Calculated properties

A Fe atom occupying a Si lattice site in 3C-SiC (F-43m) (3C polytype, charge -1, spin 5/2, about Td symmetry, nucleus: Si with 4 C at 1.88 to 1.89 Å, 4.35 Å from the atom with the most spin, mean of 6 alike) was studied in HSE06 (remark: the isotropic part lacks core polarization), where its isotropic ²⁹Si hyperfine coupling a equals -0.17 MHz and its axial ²⁹Si hyperfine coupling b (A∥ = a + 2b) equals -0.18 MHz.